Computed values

## amorphous Si89N11 at 2.247 g/cm³
r2SCAN+rVV10 results
remark: a learned potential made the glass
pressure: -2.8 GPa

## a-C:H (93 at.% C and 7 at.% H, density 2.508 g/cm³)
r2SCAN+rVV10 results
remark: a learned potential made the glass
pressure: 1.2 GPa

## a-SiCN0.381 (density 2.716 g/cm³)
r2SCAN+rVV10 results
remark: a learned potential made the glass
pressure: -6.5 GPa

## a-SiCN:H (43 at.% Si, 21 at.% C, 27 at.% N and 9 at.% H, density 2.811 g/cm³)
r2SCAN+rVV10 results
remark: a learned potential made the glass
pressure: -5.3 GPa

## a-SiN0.235 (density 2.289 g/cm³)
r2SCAN+rVV10 results
remark: a learned potential made the glass
pressure: -4.0 GPa

## a-SiC9.444N0.667 (density 3.176 g/cm³)
r2SCAN+rVV10 results
remark: a learned potential made the glass; the glass is under strong stress
pressure: 12.2 GPa

## a-SiCN:H (22 at.% Si, 18 at.% C, 21 at.% N and 39 at.% H, density 2.007 g/cm³)
r2SCAN+rVV10 results
remark: a learned potential made the glass
pressure: -0.2 GPa

## a-SiBC:H (37 at.% Si, 18 at.% B, 5 at.% C and 40 at.% H, density 1.777 g/cm³)
r2SCAN+rVV10 results
remark: a learned potential made the glass; the alloy has partly unmixed
pressure: 0.7 GPa

## a-SiNO (atomic ratio Si:N:O = 68:24:8, density 2.502 g/cm³)
r2SCAN+rVV10 results
remark: a learned potential made the glass
pressure: -1.5 GPa

## amorphous C51Si31H18 at 2.512 g/cm³
r2SCAN+rVV10 results
remark: a learned potential made the glass
pressure: -1.1 GPa

## a-SiB12.833C2N0.833 (density 1.938 g/cm³)
r2SCAN+rVV10 results
remark: a learned potential made the glass
pressure: -7.1 GPa

## a-SiN:H (60 at.% Si, 13 at.% N and 27 at.% H, density 1.966 g/cm³)
r2SCAN+rVV10 results
remark: a learned potential made the glass
pressure: -1.4 GPa

## a-BC:H (10 at.% B, 64 at.% C and 26 at.% H, density 2.076 g/cm³)
r2SCAN+rVV10 results
remark: a learned potential made the glass
pressure: 5.3 GPa

## an amorphous solid of 34.0% N, 66.0% Si by atoms, at 3.3 g/cm³
r2SCAN+rVV10 results
remark: a learned potential made the glass; the glass is under strong stress
pressure: 15.2 GPa

## amorphous B57N31H12 at 2.640 g/cm³
r2SCAN+rVV10 results
remark: a learned potential made the glass
pressure: 4.3 GPa

## a-SiCN:H (16 at.% Si, 51 at.% C, 13 at.% N and 20 at.% H, density 2.572 g/cm³)
r2SCAN+rVV10 results
remark: a learned potential made the glass; the alloy has partly unmixed
pressure: 7.5 GPa

## a-Si:H (69 at.% Si and 31 at.% H, density 1.891 g/cm³)
r2SCAN+rVV10 results
remark: a learned potential made the glass
pressure: 0.2 GPa

## a-SiC4 (density 2.629 g/cm³)
r2SCAN+rVV10 results
remark: a learned potential made the glass
pressure: 2.0 GPa

## a-BN:H (48 at.% B, 44 at.% N and 8 at.% H, density 2.924 g/cm³)
r2SCAN+rVV10 results
remark: a learned potential made the glass
pressure: 8.8 GPa

## a-SiCOH (atomic ratio Si:C:O:H = 58:19:7:16, density 2.457 g/cm³)
r2SCAN+rVV10 results
remark: a learned potential made the glass
pressure: -0.4 GPa

## a-SiN1.222 (density 3.016 g/cm³)
r2SCAN+rVV10 results
remark: a learned potential made the glass
pressure: -2.8 GPa

## a-BC:H (45 at.% B, 37 at.% C and 18 at.% H, density 2.397 g/cm³)
r2SCAN+rVV10 results
remark: a learned potential made the glass; the glass is under strong stress
pressure: 10.8 GPa

## a-BC:H (32 at.% B, 63 at.% C and 5 at.% H, density 2.732 g/cm³)
r2SCAN+rVV10 results
remark: a learned potential made the glass; the glass is under strong stress
pressure: 10.7 GPa

## a-SiC0.356N0.867 (density 2.666 g/cm³)
r2SCAN+rVV10 results
remark: a learned potential made the glass
pressure: -9.2 GPa